Calculated properties

## a single F adatom on Rh(110)
transition-state theory on PBEsol results
remark: the same calculation in r2SCAN+rVV10 missed its lab check on barriers
single-path hopping rate in the second most favorable direction at 25 °C: 9.2e+08 s⁻¹
single-path hopping rate in the second most favorable direction at 100 °C: 4.8e+09 s⁻¹
single-path hopping rate in the second most favorable direction at 250 °C: 3.2e+10 s⁻¹
single-path hopping rate in the second most favorable direction at 400 °C: 9.1e+10 s⁻¹